Simulation summary

* monoclinic O2Zr (space group P21/c, No. 14), pair made of Cl replacing O and a H interstitial defect, charge +1, spin 1/2, on the O site with 3 Zr at a mean 2.09 Å, about C1 symmetry: PBEsol on HSE06 geometries (remark: this charge is never the stable one) total spin population on the Cl atoms 0.02 electrons, total spin population on the H atoms 0.04 electrons, total spin population on the O atoms 0.28 electrons, total spin population on the Zr atoms 0.67 electrons